First-principles data

We ran PBEsol ΔSCF on r2SCAN+rVV10 geometries on an N atom (bonded to 2 C and Ta; one of 5 alike) of intact adsorbed Ta(NMe2)5 on Ru(0001), with a quarter layer of O in hcp hollows (2×2) (coverage 0.99 per nm²) (remark: not checked against measurements; the hole is probably overscreened in this small cell) and found that its core-level N 1s binding-energy shift (relative to N bonded to 2 C and Ta in gaseous Ta(NMe2)5, 1.44, 1.45 and 2.03 Å from its heavy neighbours, after adding the adsorbate-free surface's work function) is 0.35 eV.
We ran LAK on r2SCAN geometries on a Ga atom (neighbours O at 1.86, 1.92, 1.95, 1.99 and 2.02 Å; nearest metal Ga at 2.83 Å; 2.03 Å from the defect) at an O vacancy (charge +1; the missing O was bonded to 3 Ga; nearest metals Ga at 1.7 Å, Ga at 2.0 Å, Ga at 2.1 Å, Ga at 2.8 Å and Ga at 3.4 Å) in amorphous 1:4:1 indium-gallium-zinc oxide (remark: a learned potential made the glass; this form is never the stable one in HSE06) and found that its atomic s spin population ρ_s in the PAW sphere is 0.003 electrons, its p-projected spin density integrated over the atomic PAW sphere is 0.005 electrons and its atomic d spin population ρ_d within the PAW radius is 0.007 electrons.